- GaHf2N (R3m): r²SCAN elastic stiffness constant C11 320 GPa, elastic stiffness constant C12 81.1 GPa, elastic stiffness constant C13 104 GPa, elastic stiffness constant C33 289 GPa, elastic stiffness constant C44 116 GPa, elastic stiffness constant C14 -7.9 GPa